Relaxed structures from a DFT study of the gas-phase ligand exchange GaF3 + SiCl(CH3)3 → GaClF2 + SiF(CH3)3

They can include metastable forms and fragments. Learned potentials proposed many of the starting structures.

The products' complex (3 C, 1 Cl, 3 F, 1 Ga, 9 H and 1 Si atoms, singlet), relaxed in ωB97X-D3(BJ):
18
pbc="F F F"
Ga -2.397 0.341 -1.361
F -1.555 0.475 -2.892
F -2.187 1.734 -0.305
F -1.007 -0.771 -0.407
C -0.031 0.37 1.963
H 0.854 0.755 2.495
H -0.462 -0.445 2.564
H -0.77 1.181 1.884
Si 0.448 -0.217 0.278
C 1.042 1.111 -0.857
H 2.049 1.439 -0.549
H 1.096 0.751 -1.895
H 0.37 1.982 -0.828
C 1.506 -1.735 0.277
H 2.488 -1.51 0.724
H 1.674 -2.1 -0.748
H 1.044 -2.544 0.864
Cl -4.161 -0.816 -1.206

The reactants' complex (3 C, 1 Cl, 3 F, 1 Ga, 9 H and 1 Si atoms, singlet), relaxed in ωB97X-D3(BJ):
18
pbc="F F F"
Ga -1.398 2.14 -1.405
F -2.819 1.135 -1.616
F -1.036 3.336 -2.626
F -1.048 2.556 0.272
C 1.261 -2.068 -0.344
H 1.392 -2.696 0.552
H 2.256 -1.882 -0.777
H 0.662 -2.634 -1.073
Si 0.422 -0.485 0.132
C -1.332 -0.711 0.662
H -1.351 -1.406 1.518
H -1.778 0.242 0.98
H -1.948 -1.133 -0.145
C 1.437 0.596 1.233
H 1.534 0.122 2.224
H 0.947 1.573 1.359
H 2.447 0.75 0.825
Cl 0.351 0.564 -1.772
